DFT results

formula & case & theory & result \\
\hline
nickelous chloride (NiCl$_2$) & two-dimensional crystal & GGA-PBE & softest optical mode frequency at q = 0 (negative if unstable) 160.0 cm^-1 \\
L12 Pd$_3$Au & - & GGA-PBEsol & mean density of states in a window of roughly ±0.2 eV centred on E$_F$ 1.311 states/eV per atom \\